NaCd2GaSe3S [Cm] / r²SCAN / softest optical mode frequency at q = 0 (negative if unstable): 50.28 cm⁻¹ / mean clamped-ion dielectric constant: 5.471 / isotropically averaged refractive index n(λ → ∞): 2.339
CaBrF [F-43m] / HSE (remark: doubtful: it includes the strain energy of another functional's geometry) / formation energy referenced to the Fm-3m phases of CaF2 and CaBr2: 329.1 meV atom⁻¹